crystal; space group; system; method; result
Ti2PBi; P63/mmc; neutral Bi-on-P antisite, 32-atom cell, from the pure elements; PBEsol; formation energy E_f 3.4 eV
tetragonal Nb2Ru3Al; P4/mmm, No. 123; (101) slab, 11.7 Å slab; r2SCAN; γ_surf 2.8 J m-2